DFT results

Calculations on Al<sub>2</sub>PdYb [#63] with r²SCAN yield an average Bader volume of Yb of 16.5 Å³, an average Bader volume of Pd of 30.4 Å³ and an average Bader volume of Al of 14.5 Å³.
Calculations on C<sub>12</sub>H<sub>18</sub>N<sub>2</sub>Zn [#2] with r2SCAN+rVV10 yield an average Bader volume of N of 13.2 Å³, an average Bader volume of H of 7.1 Å³, an average Bader volume of Zn of 13.8 Å³ and an average Bader volume of C of 9.4 Å³.
Calculations on EuInI3 [Cmcm] with r2SCAN+rVV10 yield an average Bader volume of Eu of 22.1 Å³, an average Bader volume of In of 31.9 Å³ and an average Bader volume of I of 50.2 Å³.
Calculations on BaPdAg [C2/m] with r²SCAN yield an average Bader volume of Ba of 28.1 Å³, an average Bader volume of Pd of 24.9 Å³ and an average Bader volume of Ag of 27.7 Å³.